Li2FeCoP2 (P-4m2), Ni on the Li site (NiLi), 1 out of 8
functional: PBE
average DOS within approximately ±0.4 eV of the Fermi level: 0.310 states/eV per atom

WGe2 (I4/mmm), Al on the Ge site (AlGe), 1 out of 18
functional: PBEsol
average DOS within approximately ±0.4 eV of the Fermi level: 0.275 states/eV per atom

Ga2PSb (R3m), neutral interstitial H atom (H_i), 28-atom supercell
functional: PBE
average DOS within approximately ±0.4 eV of the Fermi level: 0.131 states/eV per atom

W2MoCrN4 (Cm), neutral N vacancy (VN) (next to 3 Cr and 3 W), 24-atom supercell
functional: r2SCAN
remark: doubtful
average DOS within approximately ±0.4 eV of the Fermi level: 0.481 states/eV per atom

CoNiSi4 (P-1), neutral Ni vacancy (VNi), 36-atom supercell
functional: PBE
average DOS within approximately ±0.4 eV of the Fermi level: 0.208 states/eV per atom

1T-PtSe2 (P-3m1), neutral interstitial Se (Se_i), 27-atom supercell at +2.4% (0001) epitaxial strain
functional: rev-vdW-DF2
average DOS within approximately ±0.4 eV of the Fermi level: 0.350 states/eV per atom

YRu2Si2 (I4/mmm)
functional: PBEsol
average DOS within approximately ±0.4 eV of the Fermi level: 0.489 states/eV per atom

LaAl2Ge2 (P-3m1), Lu on the La site (LuLa), 1 out of 6
functional: rev-vdW-DF2
average DOS within approximately ±0.4 eV of the Fermi level: 0.330 states/eV per atom

Hf3ZrNb4N8 (P-6m2), B on the N site (BN) (next to 3 Hf and 3 Nb), 1 out of 16
functional: PBEsol
average DOS within approximately ±0.4 eV of the Fermi level: 0.364 states/eV per atom

TaMoSe4 (P-6m2), Cl on the Se site (ClSe) (next to 3 Ta), 1 out of 16
functional: r2SCAN+D3(BJ)
average DOS within approximately ±0.4 eV of the Fermi level: 0.226 states/eV per atom

double perovskite Ba2CaOsO6, Rb on the Ba site (RbBa), 1 out of 8
functional: PBEsol
remark: not the ground state; doubtful
average DOS within approximately ±0.4 eV of the Fermi level: 0.451 states/eV per atom
spin polarisation of the electronic states near the Fermi level: 40.44 %

Fe6SnBi (P-6m2)
functional: PBEsol
average DOS within approximately ±0.4 eV of the Fermi level: 0.724 states/eV per atom
spin polarisation of the electronic states near the Fermi level: -14.65 %
maximum spin magnetic moment on a single atom: 2.392 Bohr magnetons